Computed values

We ran r2SCAN on TlScO₂ (Ima2) and found that its cell volume per atom is 18.1 A^3/atom.

When USi₃ (Pm-3m) is calculated with HSE06, the C44 is 102.7 GPa, the ν (Hill average) is 0.243, the polycrystalline longitudinal sound velocity is 5.660 km s⁻¹, the shear sound speed (polycrystalline) is 3.297 km s⁻¹ and the Debye characteristic temperature from elastic data is 433.7 K.

When CuPdAu₇ (P-31c) is calculated with PET-OMAD-S (machine-learned potential), the bulk elastic modulus is 166 GPa.

When wurtzite-stannite MgCu₂SiSe₄ (under uniaxial strain of +1% in the [010] direction) is calculated with HSE06, the maximum first-shell bond length around selenium is 2.612 Å.

When CuMoF6 (R-3) is calculated with r2SCAN, the density is 4.482 g/cm^3, the mean distance to the closest neighbouring atom is 1.951 Å, the cell length a is 4.979 Å, the unit-cell edge length c is 14.16 Å and the avg. NN distance at the Cu site (6 neighbors) is 2.058 Å.

We ran r2SCAN on HgCdSeTe (Fmm2) and found that its energy relative to the ordered P-4m2 structure is -0.637 meV atom⁻¹.

We ran r2SCAN on CdMoF₆ (P6₃/mmc) and found that its ΔH_f is -2.29 eV per atom.

We ran PBEsol on BeOsSi (I4mm) and found that its m_e* is 0.52 mₑ.

When Y₂Au₂ZnHg₂ (P-1) (P-1-ordered, unlike-pair fraction 75%) is calculated with PET-MAD-S 1.6 (machine-learned potential), the ΔH_f is -0.60 eV per atom.

When BaCrS₂ (P4/nmm) (90-degree spiral spin configuration) is calculated with LDA, the magnetization M is 0.00 Bohr magnetons per atom.

When La₂CoIr₃B₄C₂ (P4₂/mcm) is calculated with MACE-MPA-0 (machine-learned potential), the shear sound speed (polycrystalline) is 2.494 km s⁻¹ and the Debye characteristic temperature from elastic data is 356.4 K.

When CuTaF₆ (C2/m) is calculated with rev-vdW-DF2 (remark: doubtful), the hole effective mass m_h* harmonically averaged over directions is 2.479 mₑ.

When PbGeP₂ (I-42d) is calculated with HSE06, the theoretical minimum direct band gap is 0.518 eV.

When Si (Cmcm) is calculated with r2SCAN (remark: doubtful), the density of states within about 0.4 eV of the Fermi energy is 0.363 states/eV per atom.

We ran PBEsol on Fe₂In₃ (P-3m1) (remark: without LO-TO splitting) and found that its ω_max(Γ) is 243 1/cm.

When Pb₃Au₂Hg₂Sb₄ (P-3m1) is calculated with MVS (remark: doubtful: the average over energy may be far from the value at the Fermi level itself, and can even change the other way), the density of states within about 0.4 eV of the Fermi energy is 0.235 states/eV per atom.

When ScAgSe₂ (P-3m1) ((10-10) in-plane biaxial strain of +0.75%) is calculated with PET-OMat-S (machine-learned potential), the E_strained − E_unstrained is 0.660 meV atom⁻¹ and the mean in-plane normal stress in the tension-positive convention is 0.618 GPa.

We ran optB88-vdW on Ni₂CuIn₂ (P-3m1) ((0001) in-plane biaxial strain of -1.5%) and found that its theoretical bandgap energy is 0.00 eV.

We ran r2SCAN+SOC on Ti₂GeN (R-3m) and found that its cell volume per atom is 12.9 A^3/atom.

We ran PBEsol on K₂TlNbO₄ (I-42m) (remark: without LO-TO splitting) and found that its ω_max(Γ) is 795 1/cm.

When RhPdP (P4/nmm) (lattice fixed to that of RhPdAs) is calculated with r2SCAN, the mean distance to the closest neighbouring atom is 2.319 Å and the avg. NN distance at the P site (5 neighbors) is 2.359 Å.

When Ga₃Se₂S (P3m1) (pressurized to 3 GPa) is calculated with LDA, the cell volume per atom is 21.4 A^3/atom.

When TaMoN (P4/nmm) (pressurized to 1.5 GPa) is calculated with rev-vdW-DF2, the density of states within about 0.2 eV of the Fermi energy is 0.268 states/eV per atom.

When Na₃AuTe₂ (I4₁32) (under uniaxial strain of +3.6% in the [111] direction) is calculated with r2SCAN, the m_e* is 0.27 mₑ.